DFT results

[GGA-PBE] tetragonal ZrSi₄GeN₈ (I4̄) (remark: doubtful): hole mass (harmonic mean over directions) = 2.248 m_e
[LDA] monoclinic Tl₄O₃ (P2₁/m), freestanding sheet, layer count 2: ionization energy = 4.81 eV
[HSE06+D3(BJ)] CaGa2P2 (P63/mmc): computed widest gap near the Fermi level = 0.806 eV, computed gap between filled and empty levels = 0.806 eV
[GGA-PBE] rhombohedral HfZrN₂Cl₂ (R3m), freestanding sheet, layer number N = 1 (remark: doubtful): electron affinity = 4.77 eV
[LDA] Ni2PAs (P3m1), neutral Ni interstitial, 36-atom cell, from the pure elements (remark: doubtful: it includes the strain energy of another functional's geometry): formation energy = 0.24 eV
[GGA-PBEsol] cubic Ni₂ZnCu (Fm3̄m), (110) facet, 6.0 Å slab: surface energy = 2.01 J/m2
[GGA-PBE] orthorhombic Nb₂WMo₃ (Cmm2), (010) facet, 9.0 Å slab: density of states within about 0.2 eV of the Fermi level = 0.794 states/eV per atom
[r²SCAN] monoclinic TaNbP₂ (Cm), (010) facet, 8.3 Å slab (remark: doubtful: it includes the strain energy of another functional's geometry): surface energy = 2.89 J/m2
[GGA-PBE] trigonal GeCSi₂O₈ (P3) (remark: doubtful): mean distance from Ge to its 4 nearest neighbours = 1.776 Å
[PBE+D3] rhombohedral MgZnO₂ (R3̄m), (101̄0) facet, 4.4 Å slab: computed band gap = 0.85 eV; vs measured: Mg0.5Zn0.5O (alloy): band gap 4.5 eV (film, metastable solid solution)
[GGA-PBE] rhombohedral SrCa₃Al₆O₁₃ (R3m) (remark: doubtful: it includes the strain energy of another functional's geometry): energy of mixing from Ca4Al6O13 and Sr4Al6O13 in the I-43m structure = 3.171 meV/atom
[r²SCAN] hexagonal LuOs₃B₂ (P6/mmm), Al_{B}, 1/12 substitution: lattice constant a = 5.491 Å, lattice constant c = 3.098 Å, mean distance from the doped site to its 6 nearest neighbours = 2.443 Å, change in volume per atom = 2.428 %
[LDA] Cd3ZnS4 (P-43m), Cu substituting for Cd, 1 in 12: lattice constant a = 5.610 Å, mean distance from the doped site to its 4 nearest neighbours = 2.261 Å, change in volume per atom = -2.412 %
[HSE06@PBE] tetragonal BeCdSn₂P₄ (I4̄), (100) facet, 11.3 Å slab: electron affinity = 3.72 eV
[vdW-DF-C09] rutile HfO2 (P42/mnm), (001) surface, 19.4 Å film: ionization energy = 5.51 eV
[TPSS] NbWMo (P3m1): density of states within about 0.4 eV of the Fermi level = 0.491 states/eV per atom
[r2SCAN+rVV10] tetragonal PbSiGe₂ (P4̄m2): density of states within about 0.4 eV of the Fermi level = 0.105 states/eV per atom
[GGA-PBEsol] wurtzite CdSe (P63mc), (10-10) surface, 14.9 Å film: electron affinity = 4.68 eV; vs measured: CdSe (hexagonal, P63mc): electron affinity 4.95 eV
[r2SCAN+D3(BJ)-ATM] Zr2CN (P4/mmm): bulk modulus = 253 GPa
[r²SCAN] tetragonal AlInSb₂ (P4̄m2): volume = 32.2 Å³/atom
[PBE+D3(BJ)] rhombohedral diarsenic triselenide (R3̄m), freestanding sheet, layer count 3: mean distance to the nearest neighbour = 2.657 Å, height between the outermost atoms = 24.61 Å, mean spacing of the layers = 9.093 Å
[GGA-PBEsol] trigonal PtSeTe (P3m1), (112̄0) facet, 9.8 Å slab: density of states within about 0.2 eV of the Fermi level = 0.385 states/eV per atom
[HSE06@PBE] trigonal SnGeSi₄ (P3m1), (112̄0) facet, 6.1 Å thick hydrogen-passivated film: ionization energy = 5.16 eV
[GGA-PBE] orthorhombic Ba₃ZrTiSnO₉ (Amm2) (remark: doubtful: the cell and its end members may not have kept one structure): energy of mixing from Ba3Ti2SnO9 and Ba3Zr2SnO9 in the Cmmm structure = 2.316 meV/atom